Calculated properties

When a substrate-free ZrO2 film with a thickness of 6 cation layers, cut parallel to the (001) plane of the polar Pca21 crystal (slab at -3% equibiaxial strain, polar axis along [001], coverage of 1 OH⁻ (positive face) and 1 H⁺ (negative face) per 25 Å²) is calculated with PBEsol on r²SCAN+rVV10 geometries (remark: not checked against measurements; rough, as the bare film leaves this phase), the formation energy per pair of surface charges from the clean film and H2O (negative when energetically favoured) is -0.445 eV.
When a substrate-free Hf0.5Zr0.5O2 film with a thickness of 6 cation layers, cut parallel to the (001) plane of the polar Pca21 crystal (polar axis c, Hf and Zr in alternate planes, with 1 × (O replaced by NH) on each face per 26 Å² cell, faces named by its polarization as cut) is calculated with r²SCAN on r²SCAN+rVV10 geometries (remark: not checked against measurements; the film left that phase as it relaxed, and what it became depends on the search; rough, as the bare film leaves this phase), the formation energy per NH replacing one O of the pristine slab, using NH3 and producing H2O (negative if favorable) is 0.964 eV.
We ran PBEsol on r²SCAN+rVV10 geometries on a free-standing (0001) film of 4 cation layers cut from wurtzite (P63mc) ZnO (2×2 cell, with 2 × (OH⁻ added on the positive face and H⁺ added on the negative face) per 36 Å² cell) (remark: not checked against measurements; rough, as the bare film leaves this phase) and found that its formation energy per pair of surface charges from the clean film and H2O (negative when energetically favoured) is -1.522 eV.
We ran HSE06 on r²SCAN+rVV10 geometries on a t-HfO2 (110) slab in vacuum (P42/nmc, 6 cation layers) (indexing cell: 3.6 × 3.6 × 5.2 Å, adsorbate: O (as peroxide), coverage per face: 1 O per 26 Å² cell) (remark: not checked against measurements; it may have no barrier to the lower form; the bare film was held to its symmetry; only metastable) and found that its energy of the peroxide-bearing film minus that of the bare film and the O2 consumed, per added O is 0.044 eV and its IE shift vs. bare film (from bulk Ev, avg. of both faces) is -0.29 eV.